Crystal  System  Method  Remark  Result
vacuum-separated Hf₀.₅Zr₀.₅O₂ (001) slab containing 8 cation planes and constructed from the non-centrosymmetric orthorhombic structure (space group Pca2_1)  polar axis c, Hf and Zr in alternate planes, bare, faces named by its polarization as cut  one-shot HSE06 on r²SCAN+rVV10 orbitals and geometries  not checked against measurements; the film left that phase as it relaxed, and what it became depends on the search  surface excess energy per unit area relative to the parent crystal, averaged over both sides 1.273 J m⁻²; relative energy with the bulk monoclinic (P21/c) phase set to zero 329.4 meV per cation
a free-standing (101) film of 6 cation layers cut from polar orthorhombic (Pmn21) HfO2  indexed on a 3.4 × 5.1 × 3.8 Å cell, with 2 H2O taken up on each face per 26 Å² cell, faces named by its polarization as cut  r²SCAN on r²SCAN+rVV10 geometries  not checked against measurements; the film left that phase as it relaxed, and what it became depends on the search  surface excess energy per unit area relative to the parent crystal and gaseous H₂O at 0 K, averaged over both sides -0.308 J m⁻²; relative energy ΔE taking the bulk m-phase (P21/c) and isolated H₂O at 0 K as zero 41.4 meV per cation